According to optB88-vdW//rev-vdW-DF2, the reaction RuO(Me-amd)* → Ru(Me-amd)* + O* on Ru(0001) (Me-amd: N,N'-dimethylacetamidinate) (remark: the same calculation in rev-vdW-DF2 missed its lab check) has an intrinsic activation energy of the surface step, from the adsorbed reactant of 0.55 eV.